Task: estimate the HSE06 on r²SCAN geometries result for an In atom (neighbours O at 2.10, 2.11, 2.14, 2.21 and 2.38 Å; nearest metal Zn at 2.75 Å; 5.88 Å from the defect) at an O vacancy holding one H (charge 0; as H on metal; the missing O was bonded to 2 In and 1 Ga; nearest metals Ga at 1.6 Å, In at 2.3 Å, In at 3.2 Å, Ga at 3.3 Å and In at 3.6 Å) in reduced-density amorphous InGaZnO$_{4}$ (ρ = 4.75 g cm⁻³) (remark: a learned potential made the glass; this form is never the stable one in HSE06).
Answer: s-orbital spin population in the atom's PAW sphere 0.004 electrons, atomic p spin population (PAW sphere) 0.003 electrons and d component of the site-projected spin magnetisation (PAW sphere) 0.001 electrons